Computed values

Crystal & Space group & Theory & Computed band gap [eV] & measured \\
\hline
C2H6N4O4PRb & Fdd2, #43 & hybrid DFT (HSE06) & 7.03 & - \\
La3N2Se & Cmcm, #63 & hybrid DFT (HSE06) & 0.00 & - \\
Mn3CeBa4O12 & R-3m, #166 & hybrid DFT (HSE06) & 3.79 & - \\
Bi3Sr5N & I4/mcm, #140 & r2SCAN+rVV10 & 0.76 & - \\
AgFrF4 & Immm, #71 & hybrid DFT (HSE06) & 3.73 & - \\
Pt2NiSi & Fmmm & hybrid DFT (HSE06) & 0.00 & - \\
NpCl2F & Cm, #8 & hybrid DFT (HSE06) & 3.55 & - \\
AgF & P-6m2, #187 & hybrid DFT (HSE06) & 1.45 & AgF (phase not stated): band gap 2.8 eV (single crystal, indirect) \\